DFT results

## amorphous InGaZnO_x (In/Ga/Zn molar ratio 2/1/3), O atom (bonded to 2 In and 1 Ga at 1.88 to 2.13 Å), undefected host, quenched structure no. 2
DFT (r2SCAN) results
remark: such values missed their lab check; a learned potential made the glass
¹⁷O quadrupolar coupling constant C_Q: 3.69 MHz
quadrupolar asymmetry: 0.67

## the reaction CHCHO* → HCO* + CH* on Ni(111)
harmonic transition-state theory on optB88-vdW//rev-vdW-DF2 results
remark: the same calculation in rev-vdW-DF2 missed its lab check on barriers
log10 k_fwd (s⁻¹) at 200 °C: 4.3
log10 k_fwd (s⁻¹) at 300 °C: 5.8
log10 k_fwd (s⁻¹) at 400 °C: 6.8
log10(k_rev/s⁻¹) at 300 °C, per site at unit coverages: 6.3

## NH-covered Co/Si-terminated CoSi2(110), in-plane cell area 1.21 nm²
rev-vdW-DF2 results
remark: not checked against measurements; the surface itself rearranges
mean formation energy per adsorbate at 8.2 per nm², against NH3(g) and H2(g): -0.57 eV
mean formation energy per adsorbate at 9.1 per nm², against NH3(g) and H2(g): -0.48 eV
mean formation energy per adsorbate at 9.9 per nm², against NH3(g) and H2(g): -0.40 eV

## CH2C(CH)CH2* → CH2C(C)CH2* + H* on the N-terminated ε-TaN(10-11) surface
rev-vdW-DF2 results
remark: not checked against measurements
ΔE_rxn (species adsorbed separately): -0.27 eV

## loss of F⁻ from SeF6 on gas-phase electron attachment to leave neutral SeF5
PBE0-D3(BJ)//ωB97X-D3(BJ) results
remark: not checked against measurements
thermochemical threshold E_th(0 K): 0.26 eV

## Si0.5Ge0.5(100)-(2×1), with one H on each dimer atom, etch step H2O2(g) → H2O (near the surface, with no covalent bond to it) + O (on its neighbour Ge and the site's own Si), with the surface's Ge-Si parted (the first reaction of H2O2 near the Si-Ge dimer bond of (*Ge)2(*GeH)SiH), at a site where one Si atom starts bonded to H at 1.49, Ge at 2.38, Ge at 2.39, Ge at 2.44 Å, 1.22 nm² cell
r²SCAN+rVV10 results
remark: not checked against measurements; one random arrangement of the alloy
adsorption energy E_ads prior to reaction, with negative values for exothermic adsorption: -0.27 eV
reaction energy referenced to the separated reactants: -4.25 eV

## amorphous MoO3 with 4.1 OH per nm² (a model of molybdenum's native oxide), carrying the product of Mo(CO)6 → Mo(CO)5* + CO, reaction Mo(CO)5* + H2 → Mo(CO)5(H2) (which leaves the surface), A = 1.46 nm² per cell
r²SCAN+rVV10 results
remark: not checked against measurements; from a constrained structure, not a true saddle; one patch of a glass that a learned potential made; the precursor's own reaction is doubtful
activation energy from the adsorbed state: 0.60 eV
transition-state energy relative to the separated reactants: 0.48 eV

## GaN(10-10) with each topmost Ga capped by one OH and each topmost N by one H, etch step *Ga + *OH + HCl(g) + H2O(g) → *Ga-Cl + H2O(g) + H2O(g) (HCl turning OH into H2O, with H2O as the proton's relay), simulation cell of 0.99 nm²
HSE06-D3(BJ)//r²SCAN+rVV10 results
remark: not checked against measurements
activation barrier (from an intermediate): 0.29 eV
transition-state energy relative to the separated reactants: -1.02 eV
energy barrier for the back reaction from the adsorbed product complex: 0.50 eV
overall activation barrier including desorption (largest uphill energy difference from any state to a later one): 0.86 eV

## aqueous-phase ligand substitution [Hg(H2O)6]²⁺ + C3H3N2⁻ → [Hg(C3H4N2)(OH)(H2O)]⁺ + 4 H2O, ligand, in any protonation state: pyrazole
ωB97M-V/SMD//B3LYP-D4 with no outer waters results
remark: this method missed its lab check; the method's mean absolute error on like measurements is 8.1 log units
log K for binding at 25 °C: 27.5
ΔG°_rxn(25 °C): -157.2 kJ/mol

## gas-phase dissociation Ru(allyl)Cl(CO) → Ru(allyl)Cl + CO
r²SCAN-D4//ωB97X-D3(BJ) results
remark: not checked against measurements
bond dissociation energy at 0 K: 2.35 eV

## S-for-Al substitution at the (211) twin boundary in θ-CuAl2, one segregated atom for every 0.74 nm² of boundary
RPBE results
remark: not checked against measurements
solute-induced change in the work of separation per solute atom in the Rice-Wang model, solute staying where cleavage leaves it (negative = embrittling): -1.09 eV

## polar orthorhombic (Pca21) ZrO2 with Cr on 12.5% of the cation sites and compensating vacancies on 3.12% of the O sites, stress-free, one quasi-random Zr28Cr4O62 cell, single domain, axis 1 the long one and 3 along the polarization as counted from fluorite
DFT (LDA) results
remark: not checked against measurements
stiffness tensor element c44: 71 GPa
stiffness tensor element c55: 69 GPa
stiffness tensor element c66: 97 GPa

## gaseous ReO2(NMe2), name: (dimethylamido)dioxorhenium
CCSD(T)//ωB97X-D3(BJ) results
remark: not checked against measurements
ionisation energy (vertical): 8.38 eV
adiabatic IE: 8.34 eV
vertical first electron affinity: 0.47 eV
adiabatic electron affinity: 1.26 eV
VDE (anion): 2.39 eV

## a shorted capacitor of wurtzite AlN (0001) between Hf(0001) electrodes, 8 cation planes thick, hcp Hf strained to fit the film, single domain
PBEsol on r²SCAN+rVV10 geometries results
remark: the same calculation in HSE06 missed its lab check; an interface reacted
n-type Schottky barrier with polarisation pointing away from the interface: 1.94 eV
φ_Bn at the interface where P points from the film into the electrode: 2.33 eV
φ_Bp at the interface where P points from the electrode into the film: 2.30 eV
p-type Schottky barrier with polarisation pointing towards the interface: 1.90 eV

## silicon nitride, primary N recoil, β phase of Si3N4, site on a 3-fold axis coordinated by 3 Si, 182 atoms, T = 0 K, one 14.3 eV knock-on event directed about 3° from [-1010] and at 50° to a bond vector from the site, aimed 1.3 Å wide of the Si atom 1.1 Å ahead
r²SCAN molecular dynamics results
PE at 28.04 fs, referenced to the perfect lattice: 10.89 eV
PE at 41.48 fs, referenced to the perfect lattice: 12.34 eV
PE at 59.02 fs, referenced to the perfect lattice: 12.00 eV
PE at 87.09 fs, referenced to the perfect lattice: 10.79 eV
PE at 132.04 fs, referenced to the perfect lattice: 9.39 eV
PE at 195.2 fs, referenced to the perfect lattice: 9.37 eV

## amorphous InGaZnO4, O atom (bonded to 2 In and 2 Zn; 3.75 Å from the defect) at interstitial H (charge -1; as H on metal; nearest metals Ga at 1.6 Å, Zn at 1.8 Å, Zn at 2.9 Å, Ga at 3.1 Å and Zn at 3.5 Å)
HSE06 on r²SCAN geometries results
remark: such values missed their lab check; a learned potential made the glass; usually not the lowest form at this charge; includes a lasting rearrangement of the glass
¹⁷O quadrupolar coupling constant C_Q: -3.29 MHz

## 3C-SiC (space group F-43m), Sb on Si's site, charge +1, no free-carrier scattering, 1e20 defects/cm³, 300 K, relaxation-time approximation
PBEsol (partly with r²SCAN force constants) + T-matrix and Boltzmann transport results
remark: the same calculation in r2SCAN missed its lab check on dopants that give free carriers; the defect's scattering is probably a little low; may not be converged in the phonon mesh; from a small supercell, whose images affect the defect strongly
frequency at which the cumulative κ_L reaches 50% of its total: 2.9 THz
phonon mean free path (MFP) at which cumulative κ reaches 50% of the total: 400 nm

## interstitial O2 in an amorphous In–Ga–Zn oxide with atomic ratio In:Ga:Zn = 3:1:2, void-adjacent site where it sits as triplet O2 in charge state 0, neither O bonded to a metal, E_F at the CBM, relative to O2 gas
HSE06 (relaxed in HSE06) results
remark: a learned potential made the glass; not checked against measurements, and a related check on crystals missed; without dispersion; one site in one model; includes a lasting rearrangement of the glass
energy of formation for charge state -1: 0.47 eV
energy of formation for charge state -2: 0.17 eV

## the gas-phase dissociative ionization e⁻ + TiH4 → TiH3 + H⁺ + 2 e⁻
CCSD(T)//ωB97X-D3(BJ) results
remark: not checked against measurements
thermochemical threshold E_th(0 K): 15.98 eV

## the reaction CCHCHCHC* + O* → CCHCHCC* + OH* on Rh(211)
harmonic transition-state theory on optB88-vdW//rev-vdW-DF2 results
remark: the same calculation in rev-vdW-DF2 missed its lab check on barriers
200 °C forward rate constant per site at unit coverages, log10(k/s⁻¹): -3.3
300 °C forward rate constant per site at unit coverages, log10(k/s⁻¹): -0.5
400 °C forward rate constant per site at unit coverages, log10(k/s⁻¹): 1.5
log10(k_rev/s⁻¹) at 300 °C, per site at unit coverages: 2.3

## monoclinic P21/c Hf0.5Zr0.5O2 doped with 6.25% Si on the cation sites, in-plane lattice fixed to the polar phase's (001) plane at +1% biaxial strain, most stable orientation of this phase, one Hf15Zr15Si2O64 special quasirandom structure
r²SCAN+rVV10 results
remark: not checked against measurements
mean static k value at fixed strain: 18.0
ε_r,⊥ (static, clamped), long axis and twofold axis in the film's plane: 20.4
mean high-frequency relative permittivity: 4.62
minimum principal value of the static relative permittivity tensor at fixed strain: 15.4
median principal value of the static relative permittivity tensor, constant strain: 18.0
largest principal static dielectric constant at fixed strain: 20.5

## HfO2/SiO2 on strained Si0.75Ge0.25(001) with the in-plane lattice constant of Si, Si atom (bonded to 1 H at 1.58 Å, 2 Si at 2.34 to 2.39 Å and 1 Ge at 2.40 Å; bonded to the added H; 1.9 Å into the Si0.75Ge0.25 from the Si0.75Ge0.25/SiO2 interface at the channel's upper face) at interstitial H (charge +1; 0.9 Å into the Si0.75Ge0.25 from the Si0.75Ge0.25/SiO2 interface at the channel's upper face) in a stack
hybrid DFT (HSE06) results
remark: one small model of the interface; the alloy is an ordered stand-in
ground-state intrinsic atomic orbital (IAO) charge on the silicon atom: 0.14 e

## silicon-doped InP (F-43m) with a dopant concentration of 7.3×10²⁰ atoms/cm³ (3.7% of the phosphorus replaced), non-SOC calculation, ordered array of charge-neutral dopants, undoped r2SCAN+rVV10 cell parameters
TASK on r²SCAN geometries results
remark: not checked against measurements
distance of E_F below the VB edge (undoped host, equal number of holes, jellium countercharge): 0.204 eV

## pristine W(110), reaction MoOCl4 → MoOCl3* + Cl* at a full inhibitor layer of bis(dimethylamino)dimethylsilane (bound by SiMe2(NMe2)2 → SiC4H12N* + C2H6N*; 1.3 per nm²), less one molecule per cell,, 1.48 nm² supercell, gas pressure 10 Pa
transition-state theory on r²SCAN+rVV10 results
remark: not checked against measurements; an upper limit; with estimated vibrations
log10 of the fraction of impinging molecules that react at 400 °C: 0.0

## yttrium substituted on the hafnium site at the 180° domain wall on (010) in ferroelectric Pca2_1 Hf0.5Zr0.5O2, with the tetragonal pattern reversed and the polar layers in register, which is locally Pbca, cations ordered in planes that alternate along c, at +1% biaxial strain across the polar axis, charge -1, defect at (0, 0, 0) of the non-polar parent's cell, one defect per 53 Å² of wall, wall moving with oxygen crossing the cation plane
PBEsol on r²SCAN+rVV10 geometries results
remark: not checked against measurements; uncorrected for its images' field, which can attract the wall
migration barrier for the domain-wall step through the defect, easier direction: 0.838 eV
energy barrier for the domain wall to step through the defect in the harder direction: 0.865 eV
E_a for domain-wall motion past the defect (overall, easy direction): 0.838 eV
overall energy barrier for the domain wall to pass the defect, harder direction: 0.865 eV

## fluorinated β-Ga2O3(010), with 11.6 F per nm², ligand transfer F* + AlCl(CH3)2 → CH3* + AlFCl(CH3), which hands CH3 to a top Ga atom (originally bonded to 3 F and 2 O; already with 1 CH3 in place of as many F), 1.37 nm² cell
transition-state theory on r²SCAN+rVV10 results
remark: this method missed its lab check on barriers; a higher saddle may lie on the way; a lower path may exist; the barrier may be largely the molecule's release from another site; the surface is metastable, as it has a lower form
log10 of the first-order rate constant in s⁻¹ for reaction of the adsorbed reactant at 150 °C: -11.9
log10 of the first-order rate constant in s⁻¹ for reaction of the adsorbed reactant at 250 °C: -7.4
log10 of the first-order rate constant in s⁻¹ for reaction of the adsorbed reactant at 350 °C: -4.2

## star-C4 adsorbed on Si-terminated IrSi(011) (axes b < a < c), star-C4: three bare carbon atoms around a fourth
rev-vdW-DF2 results
sum of net atomic Bader charges over the adsorbate: -1.99 e
work function shift on adsorption at 1 adsorbate per 1.57 nm²: 0.05 eV
top harmonic vibrational frequency of the adsorbed species: 1249 1/cm

## anatase-type TiO2 doped with 2 Ti-site In and 2 O-site Cl per 8 formula units, stress-free Cm phase, most stable arrangement tested, ideal anatase frame with a ≤ b
r²SCAN+rVV10 results
remark: not checked against measurements; the anatase cell is probably only metastable
lattice parameter along the a axis: 3.719 angstrom
b: 4.792 angstrom
lattice parameter c: 9.369 angstrom
volume per formula unit: 41.71 Å3
maximum absolute deviation of the lattice angles α, β, γ from 90°: 2.2 deg

## Si-N bond breaking by H3PO4(aq) in SiCN modeled as a Si(NH2)3-NHSi(CH3)3 cluster, 3 additional explicit water molecules, 1 M etchant, associative mechanism
LC-ωPBE-D3(BJ)/SMD//B3LYP-D4 results
remark: this method missed its lab check
ΔG(INT4) vs. separated reactants (adduct, 25 °C): -71.3 kJ/mol
Gibbs free energy of TS5 (H transfer) relative to the separated reactants at 25 °C: -62.4 kJ/mol
Gibbs energy change from the separated reactants to the fifth intermediate (adduct) at 25 °C: -67.4 kJ/mol
Gibbs energy of the sixth transition state relative to the separated reactants (Si-O forms, 25 °C): -39.6 kJ/mol
G_rel of intermediate 6 (adduct, 25 °C, zero at isolated reactants): -100.4 kJ/mol
Gibbs energy of the seventh transition state relative to the separated reactants (H transfer, 25 °C): -71.8 kJ/mol

## clean Si(001) 2×1, reaction AsH2C(CH3)3(g) → AsHC(CH3)3* + H* (dissociative adsorption) at the two atoms of one dimer (bare Si and bare Si), A = 2.36 nm² per surface cell
r²SCAN+rVV10 results
zero-point vibrational energy (ZPVE) correction to the barrier height, measured from the adsorbed state: -0.08 eV
change in the transition-state energy on including ZPE, versus separated reactants: -0.05 eV
ZPE contribution to the adsorption energy of the precursor state before reaction: 0.03 eV
ZPE correction to the reaction energy, separated reactants → product: 0.03 eV

## gaseous TaMe3, name: trimethyltantalum
ωB97M-V//ωB97X-D3(BJ) results
remark: a ground state's spin is unsure; spin-contaminated
spin multiplicity of the lowest electronic state: 1

## ordered Sc0.125Al0.875N (space group Cm, no. 8), H in an interstitial position (H_i), atomically ordered alloy, growth limit most favourable to defect formation, hydrogen chemical potential of -0.71 eV measured from the element
r²SCAN with HSE06 band edges results
remark: a lower state may be missing; not checked against measurements
formation energy at the VBM for charge state +1: -1.11 eV
formation energy at the VBM for charge state -1: 5.55 eV
defect formation enthalpy with the Fermi energy at midgap: 1.56 eV